Calculated properties

HfO2 (amorphous) contacted on both sides by Ti3AlC(001), Ti vacancy (in the electrode's outer plane; nearest its centre are C at 2.1 Å, O at 2.2 Å and Ti at 2.8 Å) in a stack by PBEsol on r2SCAN geometries (remark: atoms' shifts narrowly missed their lab check; one small model of the interface; the stack's own moments are left out) => mean initial-state Al 2p core-level shift (CLS) in binding energy due to the defect for 2 atoms at 3.1 Å from its centre -0.09 eV, initial-state contribution to the defect-induced Hf 4f binding-energy shift of an atom 3.4 Å from the defect's center -0.27 eV, initial-state contribution to the defect-induced O 1s binding-energy shift of an atom 3.4 Å from the defect's center 0.00 eV, initial-state contribution to the defect-induced Hf 4f binding-energy shift of an atom 3.5 Å from the defect's center -0.28 eV, initial-state contribution to the defect-induced O 1s binding-energy shift of an atom 3.6 Å from the defect's center 0.09 eV, initial-state contribution to the defect-induced Ti 2p binding-energy shift of an atom 3.7 Å from the defect's center 0.02 eV
non-crystalline Al2O3 layer over a non-crystalline SiO2 underlayer, O vacancy with added H (charge -1; 1.4 Å into the amorphous Al2O3 from the interface; nearest its centre are H at 0.0 Å, Al at 1.7 Å and Al at 1.7 Å) in a stack by PBEsol on HSE06 geometries (remark: atoms' shifts narrowly missed their lab check; one small model of the interface; includes a wider rearrangement of the stack) => defect-induced ΔEB(Al 2p) (initial state, one atom 1.7 Å from the defect center, lower of 2 distinct values there) -0.26 eV, initial-state Al 2p core-level shift (CLS) in binding energy due to the defect for a single atom at 1.7 Å from its centre (higher in value of 2 inequivalent sites there) 0.20 eV, initial-state contribution to the defect-induced O 1s binding-energy shift of an atom 2.3 Å from the defect's center 1.61 eV, initial-state contribution to the defect-induced O 1s binding-energy shift of an atom 2.4 Å from the defect's center -0.48 eV, initial-state contribution to the defect-induced O 1s binding-energy shift ΔEB, averaged over 2 atoms 2.5 Å from the defect center (algebraically lower of 2 distinct shifts at that distance) 0.06 eV, initial-state O 1s core-level shift (CLS) in binding energy due to the defect for a single atom at 2.5 Å from its centre (higher in value of 2 inequivalent sites there) 0.24 eV
non-crystalline Al2O3 layer over a non-crystalline InGaZnO4 underlayer, O vacancy with added H and F (charge +2; 0.1 Å into the amorphous Al2O3 from the interface; nearest its centre are F at 0.6 Å, H at 1.4 Å and Al at 2.0 Å) in a stack by PBEsol on HSE06 geometries (remark: atoms' shifts narrowly missed their lab check; one small model of the interface; includes a wider rearrangement of the stack) => initial-state contribution to the defect-induced Al 2p binding-energy shift of an atom 3.2 Å from the defect's center 0.52 eV, initial-state contribution to the defect-induced O 1s binding-energy shift of an atom 3.3 Å from the defect's center 0.53 eV, initial-state contribution to the defect-induced O 1s binding-energy shift of an atom 3.4 Å from the defect's center 0.73 eV, initial-state contribution to the defect-induced Zn 2p binding-energy shift of an atom 3.6 Å from the defect's center 0.49 eV, initial-state contribution to the defect-induced Ga 2p binding-energy shift of an atom 3.7 Å from the defect's center 0.05 eV, initial-state contribution to the defect-induced O 1s binding-energy shift of an atom 3.8 Å from the defect's center 0.17 eV
non-crystalline ZrO2 layer over a non-crystalline Al2O3 underlayer, interstitial H (charge -1; 2.0 Å into the amorphous ZrO2 from the interface; nearest its centre are H at 0.0 Å, Zr at 2.0 Å and Zr at 2.0 Å) in a stack by PBEsol on HSE06 geometries (remark: atoms' shifts narrowly missed their lab check; one small model of the interface) => initial-state contribution to the defect-induced Al 2p binding-energy shift of an atom 2.5 Å from the defect's center -0.06 eV, initial-state contribution to the defect-induced O 1s binding-energy shift of an atom 2.6 Å from the defect's center -0.06 eV, initial-state contribution to the defect-induced O 1s binding-energy shift of an atom 2.7 Å from the defect's center -0.08 eV, initial-state contribution to the defect-induced O 1s binding-energy shift of an atom 3.3 Å from the defect's center -0.04 eV, mean initial-state O 1s core-level shift (CLS) in binding energy due to the defect for 2 atoms at 3.4 Å from its centre -0.04 eV, initial-state contribution to the defect-induced O 1s binding-energy shift of an atom 3.5 Å from the defect's center 0.04 eV